Computed values

compound; symmetry; theory; result
Mo2Al; P-3m1, No. 164; EAM (force field); "C44 49.22 GPa; Poisson's ratio νH in the Hill approximation 0.322; longitudinal sound speed in the polycrystalline material 5.552 km/s; polycrystalline transverse sound velocity 2.846 km/s; Debye temperature from elastic constants 371.2 K"
PbZnSeTe; P3m1, No. 156; PET-OMat-S+D3(BJ) (machine-learned potential); "C44 6.75 GPa; Poisson's ratio νH in the Hill approximation 0.314"